Computed values

compound; symmetry; case; functional; remark; result
(101) surface of α-cristobalite SiO2 with 4.9 Q³ silanols/nm²; -; gain peak (mostly the B-O stretch of O bonded to B and Hf) in the infrared difference spectrum (after less before, reacting groups only, field normal to the surface, 20 cm-1 line width) of the step B-O-H* + HfCl4 → B-O-HfCl3* + HCl (earlier: BCl3 binds at O-H and loses Cl as HCl, then H2O replaces the grafted group's Cl with OH, releasing HCl (twice)), lateral cell size 1.6 nm²; r2SCAN+rVV10; "such values missed their lab check in r2SCAN+rVV10; the product may have lower forms"; vibrational frequency in the harmonic approximation 1247 cm^-1
interstitial O near the interface of SiO2 on Si(111); -; 0.7 Å into the Si from interface 2, bonded to 2 Si at charge 0, bonded to 2 Si at charge -2; HISS; "one site in one model; one charge is only metastable; its rebonding leaves an atom further out short of a bond; its depth differs with its charge; the same calculation in HSE06 missed its lab check"; Et − Ev (-1/-2), Si 1.71 eV
zinc-blende ZnS; F-43m; Ga on Zn's site; DD-RSH-CAM; this method missed its lab check; "E(−1/+1) - E_VBM 3.77 eV; E_CBM - E(−1/+1) 0.32 eV"
SeMoS/SMoSe bilayer of Janus MoSSe in the AbA BcB configuration; -; +2% equibiaxial strain, bottom-up stacking notation, uppercase anions; HSE06 on r2SCAN+rVV10 geometries; not checked against measurements; theoretical bandgap energy 0.98 eV
amorphous indium gallium zinc oxide with an atomic ratio of In:Ga:Zn = 1:1:2; -; "O atom (bonded to 2 In and 2 Zn; 3.19 Å from the defect) at an O vacancy with one H 4.3 Å away (charge -1; as H on metal; the missing O was bonded to 2 In and 2 Zn; the metals nearest to the vacant site are In at 1.7 Å, Zn at 1.9 Å, Zn at 2.0 Å, Zn at 2.6 Å and Zn at 3.3 Å)"; HSE06 on r2SCAN geometries; "such values missed their lab check; a learned potential made the glass; it may ionize in a larger cell; metals trap two of the electrons, and in HSE06 such forms are almost never as stable as charge +1; includes a lasting rearrangement of the glass"; oxygen-17 quadrupolar coupling C_Q -2.16 MHz
AlCl3* decomposition to AlCl2* + Cl* over Al/Ir-terminated IrAl(110) with 15.6 atoms/nm² of predeposited iridium; -; simulation cell of 1.02 nm² in the surface plane; harmonic transition-state theory on rev-vdW-DF2; "this method missed its lab check on clean surfaces' barriers; an adsorbed state may be short-lived; may be too fast, as any rise to the separated fragments isn't counted"; "decadic logarithm of the forward rate coefficient in s⁻¹ at 200 °C 10.6; decadic logarithm of the forward rate coefficient in s⁻¹ at 300 °C 11.0; decadic logarithm of the forward rate coefficient in s⁻¹ at 400 °C 11.2"
reaction SiBr3Cl* → SiBr2Cl* + Br* on hexagonal MoSi2(10-11); -; -; non-spin-polarized r2SCAN+rVV10//rev-vdW-DF2; "the same calculation in rev-vdW-DF2 missed its lab check; these minima needn't be the lowest"; "forward barrier height from the neighboring reactant-side minimum to the saddle point 0.628 eV; reverse Ea from the product-side minimum next to the TS 1.709 eV"
interstitial Zr in amorphous Si3N4; -; energetically preferred site of each cell, arithmetic mean over cells; HSE06 on r2SCAN geometries; "not checked against measurements; a learned potential made the glass; the guest binds to a flaw of the glass in some cells"; "E(+2/+4) - E_VBM 1.12 eV; E(0/+2) - E_VBM 1.89 eV"
V_O+H complex in a-SnZnO with Sn:Zn = 2:1; -; -; HSE06 (relaxed in HSE06); "a learned potential made the glass; not checked against measurements; in r2SCAN it would probably ionise first at some sites"; σ_sites of the minimum single-hop barrier for H moving from a metal to a hydroxyl, q = +1 0.58 eV
clean (-111)-oriented monoclinic HfO2 surface; -; "surface O atom (bonded to 2 Hf, and to Sn of the adsorbate; 0.1 Å above the adsorbate-free surface's top heavy atom) beside intact adsorbed Sn(NMe2)4, adsorption density 0.76 nm⁻²"; r2SCAN ΔSCF on r2SCAN+rVV10 geometries; its lab check passed, but had no case like this; "EB(O 1s) (adsorbate-free surface E_vac = 0, calibrated to one experimental line) 534.72 eV; O 1s binding energy shift relative to the substrate peak -0.77 eV; O 1s initial-state shift vs. the substrate line -0.69 eV; final-state term of ΔEB(O 1s) relative to the substrate peak -0.08 eV"
ZnS in the cubic F-43m structure with 3.12% of the Zn atoms replaced by Ga (8.0×10²⁰ cm⁻³); -; periodic dopants in charge state q = 0, undoped lattice parameters from r2SCAN, w/o SOC; r²SCAN; "not checked against measurements; its carriers are neither clearly free nor bound"; "magnetic moment per dopant atom 0.95 Bohr magnetons; Ga local moment 0.29 Bohr magnetons; local magnetic moment on the neighbors of Ga 0.36 Bohr magnetons"
Pt; Fm-3m; B-steps, running along a close-packed direction with triangular microfacets, on the (111) surface, vicinal model: unreconstructed (221), single-height steps, terrace width = 8.0 Å; LDA on rescaled PBEsol geometries; such dipoles came out smaller than the few measured ones; step-edge dipole p_step per unit cell along the step (positive if the work function drops) 0.133 D
gas-phase ion-pair formation e⁻ + VPhCl3 → VPhCl2⁺ (rearranged) + Cl⁻ + e⁻; -; -; r2SCAN-D4//ωB97X-D3(BJ); not checked against measurements; thermochemical threshold Eth(0 K) 7.72 eV
4H-SiC; P6_3mc; Ge_Si-H_i complex, at the k site of Si, total magnetic moment 1 μ_B for q = 0 and 0 μ_B for q = -1; r2SCAN + one-dimensional multiphonon theory with HSE06 coupling; "one charge is never the lowest (negative U); the pair isn't bound at some charges; such values missed their lab check badly, and real capture can be far faster"; direct MPE electron capture cross section at room temperature (initial charge 0) 4e-19 cm²
cubic diamond (C); -; B_C-Ge_C complex, charge 0, spin 1/2, about C3v symmetry, nucleus: C with 3 C at 1.51 to 1.52 Å and 1 Ge at 1.78 Å, 2.97 Å from the atom with the most spin, mean of 3 alike; r2SCAN on HSE06 geometries; in a test radical the isotropic part was over 25% off the all-electron value; "isotropic ¹³C hyperfine coupling constant 5.48 MHz; anisotropic ¹³C HFC A_aniso (A∥ = A_iso + 2A_aniso) 4.09 MHz"
clean wurtzite ZnO(10-10); -; "surface Zn atom (bonded to 3 O, and to Cl of the adsorbate; 0.1 Å above the adsorbate-free surface's top heavy atom; one of 3 alike) beside the adsorbed product of the step TiCl3* → TiCl2* + Cl* (earlier: TiCl4 dissociates at its bond to Cl), adsorption density 0.75 nm⁻²"; r2SCAN ΔSCF on r2SCAN+rVV10 geometries; "its lab check passed, but had no case like this; its calibration, in a metal, may not carry over; the product may have lower forms"; EB(Zn 2p3/2) (adsorbate-free surface E_vac = 0, calibrated to one experimental line) 1026.72 eV
Al(N(CH3)2)Cl* → Al(N(CH3)2)* + Cl* on Al-terminated NiAl(100); -; -; harmonic transition-state theory on r2SCAN+rVV10//rev-vdW-DF2; the same calculation in rev-vdW-DF2 missed its lab check on barriers; "decadic logarithm of the forward rate coefficient in s⁻¹ at 200 °C 5.9; decadic logarithm of the forward rate coefficient in s⁻¹ at 300 °C 7.0; decadic logarithm of the forward rate coefficient in s⁻¹ at 400 °C 7.8; log10 of the reverse rate constant in s⁻¹ at 300 °C, per site at unit coverages 6.7"
amorphous indium gallium zinc oxide with an atomic ratio of In:Ga:Zn = 1:3:6; -; "Zn atom (bonded to 4 O; 2.13 Å from the defect) at an O vacancy (charge +2; the missing O was bonded to 1 Ga and 3 Zn; nearest metals Zn at 2.0 Å, Zn at 2.1 Å, Zn at 2.1 Å, Ga at 2.5 Å and Zn at 3.2 Å)"; LAK on r2SCAN geometries; "such values missed their lab check; a learned potential made the glass"; QCC C_Q for Zn-67 -12.8 MHz
the reaction Hf(NH3)F* → Hf(NH2)F* + H* on Hf/N-terminated HfN(100); -; -; RPBE//rev-vdW-DF2; the barrier may be too low, as DFT didn't follow the whole path; reaction barrier measured from the adsorbed reactant 0.20 eV
HfO2(-111) (monoclinic, fluorinated surface, 18.3 F/nm²); -; "reaction HfBr2* + F* + HBr(g) → HfBr3* + HF(g) at a top Hf atom (originally bonded to 6 F; already out on the surface, 6.3 Å from its lattice site), rebuilt surface geometry, in-plane cell area 1.31 nm²"; RPBE//r2SCAN+rVV10; "not checked against measurements; the surface has many rebuilt forms, and lower ones may exist; the surface is metastable, as it has a lower form"; ΔE of ligand uptake 0.38 eV
TiSi2; Cmcm; Ge on Ti's site; RPBE on r2SCAN geometries; not checked against measurements; solution energy of Ge relative to bulk Ge and bulk Ti 4.57 eV
cation-codoped polar orthorhombic HfO2 containing La (6.25% of cation sites) and V (6.25% of cation sites); -; σ = 0, Hf28La2V2O64 SQS (one configuration), homogeneous P reversal through P4_2/nmc; r2SCAN+rVV10; the tetragonal structure is distorted; "average volume per cation in the transition-state structure 34.13 Å3; theoretical bandgap energy (at the transition state) 2.42 eV"
a free-standing (111) film of 6 cation layers cut from monoclinic (P21/c) Hf0.5Zr0.5O2; -; Hf and Zr in alternate planes, bare, doped with 1 Si for Hf per 49 Å² cell, dopants in the middle layers; one-shot HSE06 on r2SCAN+rVV10 orbitals and geometries; "not checked against measurements; the k-mesh can miss a band edge"; "higher of the two faces' vacuum levels minus the valence band edge energy 7.90 eV; lower of the two faces' vacuum levels minus the valence band edge energy 7.46 eV; electron affinity (EA) at the higher-vacuum-level face 2.76 eV; EA (lower-vacuum-level face) 2.31 eV; theoretical bandgap energy (counting any surface states) 5.14 eV"
Ag; Fm-3m; Ru_Ag defect; optB86b-vdW on r2SCAN geometries; -; magnetic moment on the Ru atom 0 Bohr magnetons